First-principles data

crystal, space group, theory, remark, result
PbSr2, Pnma, r²SCAN+rVV10, -, largest principal effective mass of holes 1.60 m₀; vertical energy spacing from the valence band edge to the next band below 0.32 eV; smallest vertical gap to the next band up among states near the conduction band edge 0.00 eV; minimum splitting between the top two valence bands near the VBM 0.23 eV; average effective mass of the heavier carrier 0.26 m₀; electron vs. hole anisotropy contrast 24.6
CrS2Tl, R3m, r2SCAN meta-GGA, -, largest principal effective mass of holes 1.52 m₀; vertical energy spacing from the valence band edge to the next band below 0.83 eV; smallest vertical gap to the next band up among states near the conduction band edge 1.37 eV; minimum splitting between the top two valence bands near the VBM 0.70 eV
In2TeSe2, I41md, r²SCAN+rVV10, -, largest principal effective mass of holes 2.07 m₀; vertical energy spacing from the valence band edge to the next band below 0.00 eV; smallest vertical gap to the next band up among states near the conduction band edge 0.47 eV; minimum splitting between the top two valence bands near the VBM 0.00 eV
BrLuO, P4/nmm, r2SCAN meta-GGA, -, largest principal effective mass of holes 2.44 m₀; vertical energy spacing from the valence band edge to the next band below 0.09 eV; smallest vertical gap to the next band up among states near the conduction band edge 0.25 eV; minimum splitting between the top two valence bands near the VBM 0.01 eV; mean m* of the heavier charge carrier (r²SCAN) 1.81 m₀; r2SCAN ratio of the larger to the smaller of the average electron and hole effective masses 3.37
IInS, Pmmn, r²SCAN+rVV10, -, largest principal effective mass of holes 4.55 m₀; vertical energy spacing from the valence band edge to the next band below 0.37 eV; smallest vertical gap to the next band up among states near the conduction band edge 0.39 eV; minimum splitting between the top two valence bands near the VBM 0.14 eV; magnitude of the exchange splitting of the conduction band edge 0.00 eV; splitting between the spin-up and spin-down valence band maxima 0.00 eV
spinel MgSc2Se4, Fd-3m, r²SCAN+rVV10, -, largest principal effective mass of holes 0.83 m₀; vertical energy spacing from the valence band edge to the next band below 0.00 eV; smallest vertical gap to the next band up among states near the conduction band edge 0.19 eV; minimum splitting between the top two valence bands near the VBM 0.00 eV; average effective mass of the heavier carrier 0.83 m₀
BaHf2O6Sn, R3m, r²SCAN+rVV10, -, "largest principal effective mass of holes 1.45 m₀; vertical energy spacing from the valence band edge to the next band below 1.08 eV; smallest vertical gap to the next band up among states near the conduction band edge 0.00 eV; minimum splitting between the top two valence bands near the VBM 0.98 eV; average effective mass of the heavier carrier 1.23 m₀; mean effective mass ratio max(me*, mh*)/min(me*, mh*) 1.51"
β-BrHfN, -, r2SCAN meta-GGA, -, largest principal effective mass of holes 1.85 m₀; vertical energy spacing from the valence band edge to the next band below 0.83 eV; smallest vertical gap to the next band up among states near the conduction band edge 1.24 eV; minimum splitting between the top two valence bands near the VBM 0.70 eV; mean in-plane me* (r²SCAN) 0.60 m₀
BiIrZr, F-43m, r²SCAN+rVV10, -, largest principal effective mass of holes 0.55 m₀; vertical energy spacing from the valence band edge to the next band below 0.00 eV; smallest vertical gap to the next band up among states near the conduction band edge 2.34 eV; minimum splitting between the top two valence bands near the VBM 0.00 eV; average effective mass of the heavier carrier 0.55 m₀
SbI3Cl8, P-1, r²SCAN+rVV10, -, largest principal effective mass of holes 10.04 m₀; vertical energy spacing from the valence band edge to the next band below 0.56 eV; smallest vertical gap to the next band up among states near the conduction band edge 0.54 eV; minimum splitting between the top two valence bands near the VBM 0.26 eV; average effective mass of the heavier carrier 3.37 m₀
Cs2O7Tl2V2, P-3m1, r2SCAN meta-GGA, -, largest principal effective mass of holes 1.66 m₀; vertical energy spacing from the valence band edge to the next band below 0.77 eV; smallest vertical gap to the next band up among states near the conduction band edge 0.00 eV; minimum splitting between the top two valence bands near the VBM 0.67 eV; magnitude of the exchange splitting of the conduction band edge 0.00 eV; splitting between the spin-up and spin-down valence band maxima 0.00 eV
BrNTh, P4/nmm, r²SCAN+rVV10, or more, largest principal effective mass of holes 50 m₀
CaMg2Sb2, P-3m1, r²SCAN+rVV10, -, largest principal effective mass of holes 0.75 m₀; vertical energy spacing from the valence band edge to the next band below 0.17 eV; smallest vertical gap to the next band up among states near the conduction band edge 0.99 eV; minimum splitting between the top two valence bands near the VBM 0.09 eV; limited density-of-states mass mde for electrons 1.10 m₀
FeGaK2Te4, I-42m, r²SCAN+rVV10, -, largest principal effective mass of holes 2.09 m₀; vertical energy spacing from the valence band edge to the next band below 0.30 eV; smallest vertical gap to the next band up among states near the conduction band edge 0.08 eV; minimum splitting between the top two valence bands near the VBM 0.00 eV
Se2TlY, R-3m, r²SCAN+rVV10, -, largest principal effective mass of holes 0.44 m₀; vertical energy spacing from the valence band edge to the next band below 1.12 eV; smallest vertical gap to the next band up among states near the conduction band edge 0.00 eV; minimum splitting between the top two valence bands near the VBM 1.03 eV
InGaSi2Te6, R3, r²SCAN+rVV10, -, largest principal effective mass of holes 1.49 m₀; vertical energy spacing from the valence band edge to the next band below 0.36 eV; smallest vertical gap to the next band up among states near the conduction band edge 0.32 eV; minimum splitting between the top two valence bands near the VBM 0.00 eV; Nv*K* (electrons) 6.1
α-NaFeO2-type HfN2Sr, -, r2SCAN meta-GGA, -, largest principal effective mass of holes 1.10 m₀; DOS effective mass md* for holes 0.94 m₀; vertical energy spacing from the valence band edge to the next band below 0.00 eV; minimum splitting between the top two valence bands near the VBM 0.00 eV; limited density-of-states mass mde for electrons 0.77 m₀
1T-HfS2, P-3m1, r²SCAN+rVV10, -, largest principal effective mass of holes 2.61 m₀; vertical energy spacing from the valence band edge to the next band below 0.38 eV; smallest vertical gap to the next band up among states near the conduction band edge 2.72 eV; minimum splitting between the top two valence bands near the VBM 0.09 eV; mean conduction-band effective mass parallel to the layers 0.48 m₀
N6Sr, Fddd, r2SCAN meta-GGA, -, largest principal effective mass of holes 28.01 m₀; vertical energy spacing from the valence band edge to the next band below 0.38 eV; min[E_CB2(k) − E_CB1(k)] for k near the CBM 0.55 eV; minimum splitting between the top two valence bands near the VBM 0.00 eV
CaGePb2S4, R-3m, r2SCAN meta-GGA, -, largest principal effective mass of holes 0.42 m₀; vertical energy spacing from the valence band edge to the next band below 0.95 eV; smallest vertical gap to the next band up among states near the conduction band edge 1.00 eV; minimum splitting between the top two valence bands near the VBM 0.70 eV; highest conduction- or valence-band effective mass m* in any direction 0.67 m₀
Cd2ISb, Pna2_1, r²SCAN+rVV10, -, largest principal effective mass of holes 3.92 m₀; vertical energy spacing from the valence band edge to the next band below 0.16 eV; smallest vertical gap to the next band up among states near the conduction band edge 0.68 eV; minimum splitting between the top two valence bands near the VBM 0.00 eV; magnitude of the exchange splitting of the conduction band edge 0.00 eV; splitting between the spin-up and spin-down valence band maxima 0.00 eV
kyawthuite (BiO4Sb), -, r2SCAN meta-GGA, -, largest principal effective mass of holes 9.98 m₀; vertical energy spacing from the valence band edge to the next band below 0.26 eV; smallest vertical gap to the next band up among states near the conduction band edge 0.74 eV; minimum splitting between the top two valence bands near the VBM 0.10 eV
CaGa2O6Si, P-1, r2SCAN meta-GGA, -, largest principal effective mass of holes 12.73 m₀; vertical energy spacing from the valence band edge to the next band below 0.23 eV; smallest vertical gap to the next band up among states near the conduction band edge 2.90 eV; minimum splitting between the top two valence bands near the VBM 0.04 eV; magnitude of the exchange splitting of the conduction band edge 0.00 eV; splitting between the spin-up and spin-down valence band maxima 0.00 eV
BiBr, C2/m, r²SCAN+rVV10, -, largest principal effective mass of holes 1.00 m₀; vertical energy spacing from the valence band edge to the next band below 0.25 eV; smallest vertical gap to the next band up among states near the conduction band edge 0.24 eV; minimum splitting between the top two valence bands near the VBM 0.16 eV